## GaEt3 adsorbed on bare MgO(100), molecularly adsorbed at 0.71 per nm²
r2SCAN+rVV10 results
min. d(Ga–O), adsorbate Ga to surface O: 2.06 angstrom
largest change in d(Ga–C) from the free to the adsorbed molecule: 0.055 angstrom